DFT results

compound & space group & case & functional & AFM transition temperature T_N from linear-response J$_{ij}$ [K] & measured \\
\hline
Ga$_{2}$CrMoO$_{6}$ (gallium chromium molybdenum oxide) & R3 & transition: Néel & r2SCAN linear response, Monte Carlo & 375 & - \\
GaRuO$_{4}$ (gallium ruthenium oxide) & I4$_{1}$md & transition: Néel & r2SCAN linear response, Monte Carlo & 212 & - \\
PbRu$_{2}$O$_{6}$ (lead ruthenium oxide) & P-31m & - & r2SCAN linear response, Monte Carlo & 425 & - \\
Fe$_{2}$O$_{3}$ (ferric oxide) & Pnnm & transition: Néel & PBE+U linear response, Monte Carlo & 727 & Fe2O3 (α, rhombohedral, R-3c): Néel temperature 953 K (canted sublattices) \\
high-temperature tetragonal La$_{2}$NiO$_{4}$ & - & - & r2SCAN linear response, Monte Carlo & 257 & La2NiO4 (phase not stated): Néel temperature 325 K \\
LaBi3Fe4O12 & R3c & - & r2SCAN linear response, Monte Carlo & 659 & - \\
O3-LiVO$_{2}$ & - & - & r2SCAN linear response, Monte Carlo & 205 & - \\
Rb$_{2}$NiPtF$_{6}$ (rubidium nickel platinum fluoride) & P4/mmm & - & r2SCAN linear response, Monte Carlo & 510 & - \\
LiFeSe$_{2}$ (lithium iron selenide) & I-42d & - & r2SCAN linear response, Monte Carlo & 834 & - \\